Calculated properties

crystal  symmetry  method  result
Hg2Ag3Y3  P-62m  LDA  net spin moment 0.00 μB/atom
clinopyroxene ZnCaGe2O6  C2/c  r²SCAN  effective hole mass m_h* along the direction of largest mass 9.67 m_e; energy separation between the highest and second-highest valence bands at the VBM k-point 0.08 eV; minimum energy separation to the next conduction band for states near the CBM 2.24 eV; minimum splitting between the top two valence bands near the VBM 0.00 eV; energy separation between the CBM and the opposite-spin conduction band edge 0.00 eV; splitting between the spin-up and spin-down valence band maxima 0.00 eV
MnBr3  R3  r2SCAN+rVV10  electron effective mass 1.51 m_e
HgCuBiSe3  Pc  r2SCAN with spin-orbit coupling  α_R (CBM, r2SCAN) 0.97 eV Å; valence-band-edge Rashba constant calculated with r²SCAN 0.45 eV Å; valley splitting at the valence band maximum (r2SCAN) 0.000 meV
Ac3ScO6  R3  an independent-particle absorption spectrum (r2SCAN, shifted to HSE06's gap)  ε_∞ (IPA) 4.06; variation of the optical absorption onset with polarisation 0.01 eV; α at λ = 589 nm 0.00 per μm; 589 nm birefringence 0.015; theoretical energy of the absorption threshold above the fundamental gap 0.46 eV
Sr2TaSbO6  R-3  r²SCAN  cell volume per atom 14.4 Å³/atom
Ca2H2(CN2)  P-3m1  r2SCAN+rVV10  frequency of the lowest-lying optic mode at the zone centre 94 cm^-1; highest Γ-point phonon frequency including LO–TO splitting 2209 cm^-1
LaSrO2I  Cmcm  HSE  cell volume per atom 24.8 Å³/atom